Calculated properties

formula, system, functional, Pt–NH3 Wiberg bond index, Wiberg bond index (WBI) between Pt and the hydroxo ligand, WBI_min(Pt–OH2), highest WBI among the Pt–H2O bonds
[Pt(NH3)(OH)(H2O)2]⁺(aq), "square planar, singlet", ωB97M-V/SMD//B3LYP-D4 with no outer waters, 0.51, 0.56, 0.28, 0.29